DFT results

compound	space group	case	theory	kinetic energy distribution (KED) fraction for one carbon atom 2.03 Å from the defect's magnesium	kinetic energy distribution (KED) fraction for one carbon atom 2.02 Å from the defect's magnesium	kinetic energy distribution (KED) fraction for one carbon atom 2.52 Å from the defect's magnesium	proportion of the vibrational mode's kinetic energy localised on the magnesium of the defect	kinetic energy distribution (KED) fraction for one carbon atom 2.11 Å from the defect's magnesium
4H-SiC	P63mc	Mg on Si's site next to P on C's site, 4H polytype, charge 0, Cs but nearly C3v symmetry, local vibrational mode: the 4th highest of 4, mostly of atoms other than the defect's Mg, in a phonon gap	r²SCAN	0.29	0.18	0.17	0.05	0.05